Simulation summary

| crystal | space group | case | theory | remark | result | expt. |
|---|---|---|---|---|---|---|
| Nb4CrMn3 | P4/mmm | - | r²SCAN | - | net spin moment 0.38 μB/atom | - |
| rhombohedral Ag₃AsO₃ | R3c | (0001) biaxial strain, ε∥ = +1.5%, ε⊥ = 0 | r²SCAN | - | effective mass of electrons 1.09 mₑ | - |
| rhombohedral Hf₂N₄Sc₃ | R3̄m | -1% [0001] uniaxial strain | PET-OMat-S (machine-learned potential) | - | volume per atom 12.9 A^3/atom | - |
| Zn2CdS3 | Cmc21 | - | optB88-vdW | doubtful: it includes the strain energy of another functional's geometry | formation energy from the elements -0.87 eV/atom | - |
| Co4AgRu5 | P4/mmm | on the lattice of Co4AgAl5 | GGA-PBEsol | - | net spin moment 0.55 μB/atom | - |
| tetragonal AuPd₂Pt | P4/mmm | biaxial ε∥ = +1%, (001) plane | LDA | - | volume per atom 14.9 A^3/atom | - |
| monoclinic Mg₂PbTe₄Zn | Cm | - | PET-OMAD-S (machine-learned potential) | - | lowest zone-center optical phonon frequency (negative if imaginary) 30.33 1/cm | - |
| Co3Sn2 | P4/mmm | - | MACE-MPA-0 (machine-learned potential) | - | formation energy from the elements 0.16 eV/atom | Co3Sn2 (NiAs type, P63/mmc): formation enthalpy -56.4 kJ/mol (298 K) |
| trigonal Hg₅STe₅Zn | P3m1 | - | r²SCANh | doubtful: the run may have ended in a false, metastable or unconverged electronic or spin state | calculated band gap 0.22 eV | - |
| rhombohedral Hf₆NO | R3̄ | - | r²SCAN | - | density of electronic states g(E) within roughly 0.2 eV on either side of the Fermi level 0.409 states/eV per atom; arithmetic mean of the Voigt and Reuss shear moduli 89.22 GPa; modulus of elasticity (Hill average) 225.5 GPa; second-order elastic constant C11 267.9 GPa; second-order elastic constant C12 108.5 GPa; second-order elastic constant C13 100.9 GPa | - |
| orthorhombic ordered NaGaSe₀.₅Te₁.₅ | Fmm2 | - | GGA-PBEsol | - | effective mass of electrons 0.23 mₑ | - |
| rhombohedral Cl₆Na₃Sc | R3̄ | constrained to the Na₃LuCl₆ lattice | GGA-PBEsol | - | second-order elastic constant C33 35.78 GPa; second-order elastic constant C44 11.30 GPa; VRH Poisson's ratio 0.273; longitudinal sound velocity vl (polycrystalline) 3.852 km s⁻¹; shear sound speed (polycrystalline) 2.151 km s⁻¹; elastic-constant Debye temperature TD 241.8 K | - |